Calculated properties

| Crystal | Symmetry | Case | Theory | Remark | Result |
|---|---|---|---|---|---|
| Ni9AuSn2 | P4/mmm | - | DFT-LDA | - | D(E) averaged from about 0.4 eV below to about 0.4 eV above EF 1.365 states/eV per atom; maximum spin magnetic moment on a single atom 0.000 μ_B |
| PdNi₈CuSn₂ | #156 | - | HSE06 hybrid DFT | - | D(E) averaged from about 0.4 eV below to about 0.4 eV above EF 0.592 states/eV per atom |
| Fe₄Co₃MnB₄ | #38 | - | DFT (PBEsol) | - | D(E) averaged from about 0.4 eV below to about 0.4 eV above EF 0.900 states/eV per atom; spin polarization near the Fermi level -9.40 %; maximum spin magnetic moment on a single atom 2.050 μ_B |
| LaCu₂AsP | #42 | - | DFT-LDA | - | D(E) averaged from about 0.4 eV below to about 0.4 eV above EF 0.380 states/eV per atom |
| CoNi₃Si₄ | #26 | -4.5% biaxial strain in the (001) plane | r2SCAN meta-GGA | - | D(E) averaged from about 0.4 eV below to about 0.4 eV above EF 0.268 states/eV per atom; strain energy 45.44 meV/atom; mean in-plane normal stress in the tension-positive convention -14.44 GPa |
| ScGeTe₄ | #36 | at 6 GPa | v2-sregTM | - | D(E) averaged from about 0.4 eV below to about 0.4 eV above EF 0.380 states/eV per atom |
| Au₈Zn₂Mg | #12 | on the lattice of Au8Zn2Ga | DFT (PBEsol) | - | D(E) averaged from about 0.4 eV below to about 0.4 eV above EF 0.260 states/eV per atom |
| Y₃Pt₄As₄ | #71 | - | WC | - | D(E) averaged from about 0.4 eV below to about 0.4 eV above EF 0.383 states/eV per atom |
| Pt₅Se₆Te₄ | #164 | +1.5% uniaxial strain along [1-100], other dimensions held | rVV10 | - | D(E) averaged from about 0.4 eV below to about 0.4 eV above EF 0.400 states/eV per atom; strain energy 2.421 meV/atom; axial stress under uniaxial loading (tensile positive) 2.148 GPa |
| SrMoO3 | I4/mcm | - | HSE06 hybrid DFT | - | D(E) averaged from about 0.4 eV below to about 0.4 eV above EF 0.274 states/eV per atom |
| ScSb₂ | #129 | on the lattice of USb2 | rVV10 | - | D(E) averaged from about 0.4 eV below to about 0.4 eV above EF 0.744 states/eV per atom |
| SrCoPdO₆ | #162 | +2% uniaxial strain along [0001] | DFT (PBEsol) | doubtful: a missing or small moment may come from starting with too little spin, or none | D(E) averaged from about 0.4 eV below to about 0.4 eV above EF 0.688 states/eV per atom; spin polarization near the Fermi level -19.93 % |